When CsRb2KAu2Bi2 (space group Pm, no. 6) is calculated with AM05 (remark: doubtful: it includes the strain energy of another functional's geometry), the formation energy referenced to the Pm phases of CsK3Au2Bi2 and CsRb3Au2Bi2 is 0.522 meV per atom.

We ran DFT-r2SCAN on full-Heusler Ba2AuSb (+1.5% isotropic strain within the (001) plane) and found that its density ρ is 6.824 g/cm^3, its mean nearest-neighbour distance is 3.606 angstrom, its smallest first-neighbour distance of barium is 3.606 angstrom, its largest Ba–ligand distance in the first coordination shell is 3.606 angstrom and its lattice strain Δd/d_0 of the (001) planes is -0.720 %.

We ran SevenNet-l3i5 (machine-learned potential) on KSr2Nb3O10 (space group P4/mmm, no. 123) and found that its formation energy from the elements is -2.71 eV per atom.

When SrCoO6Br (space group P312, no. 149) (at the lattice parameters of SrCoO6I) is calculated with DD-RSH-CAM, the calculated E_g^dir is 5.372 eV.

When SrLaPd4As4 (space group Cmmm, no. 65) is calculated with PET-OMAD-S (machine-learned potential), the transverse sound velocity v_t of the polycrystalline aggregate is 2.112 km/s and the elastic-constant Debye temperature T_D is 263.2 K.

When ordered In0.2Al0.8P (space group I-4, no. 82) is calculated with DFT-HSE06, the volume is 21.4 Å³ per atom.

We ran r²SCAN+D3(BJ)-ATM on CdAl2SeTe3 (space group P1, no. 1) and found that its volume is 30.7 Å³ per atom.

We ran PET-MAD-S 1.6 (machine-learned potential) on Na2SrSe2 (space group P-3m1, no. 164) and found that its volume is 27.6 Å³ per atom.